Computed values

RbPt2RhS6 [P-31m] by HSE06 -> theoretical direct band gap 2.67 eV